Computed values

crystal & space group & case & functional & near-Fermi-level density of states (DOS, window half-width ≈ 0.4 eV) [states/eV per atom] \\
\hline
monoclinic CaMg8Al4 intermetallic & C2/m, no. 12 & neutral native Mg interstitial, supercell size: 26 atoms & HSE12s & 0.345 \\
Ta2W2S3Se5 & P3m1 & neutral S-on-W antisite (site 2 of 2), 36-atom cell & HSE06 & 0.317 \\